BaGdO2 (R-3m, no. 166), V_{O}× defect
functional: DFT-r2SCAN
change in total cell magnetization due to one vacancy: 0.23 μ_B

CuGdSb2 (P4/nmm, no. 129)
functional: DFT-r2SCAN
E_form: -0.70 eV per atom

AgHf2N (P63/mmc, no. 194)
functional: DFT-r2SCAN
shear modulus μ: 63 GPa
Young's modulus E: 167 GPa

GeTeZr2 (P63/mmc, no. 194)
functional: DFT-PBEsol
magnetization M: 0.00 μB/atom

Mg3Al4Mo(HPO4)4(PO4)4·8H2O (P1, no. 1)
functional: PBE0
density ρ: 2.51 g/cm^3
formation energy with respect to competing phases: 36 meV/atom

MoPt3Si4 (Pnma), dilute Ti solute
functional: DFT-r2SCAN
enthalpy of solution of Ti substituting for Mo: -1.24 eV
E_sol(Ti_Mo) at the solubility limit: 0.58 eV
volume change per Ti atom substituting for Mo: 1.0 Å^3

(010)-oriented SbSc3Te2 surface (Immm, no. 71)
functional: r2SCAN+rVV10
workfunction: 3.46 eV

Ba9In4 (I4/m, no. 87)
functional: r2SCAN+rVV10
volume: 44.6 A^3/atom

BaSr2MgSi2O8 (P-3m1)
functional: r2SCAN+rVV10
magnetization M: 0.00 μB/atom

AuCuSc2 (P4/mmm, no. 123)
functional: r2SCAN+rVV10
volume: 18.1 A^3/atom

N3Y2Zr2 (R-3m, no. 166)
functional: DFT-r2SCAN
remark: the magnetic order is undecided
magnetization M: 0.14 μB/atom

(100)-oriented brownmillerite GaO5ScSr2 surface
functional: DFT-r2SCAN
remark: perhaps lowered by a distortion
surface energy σ: 1.26 J/m2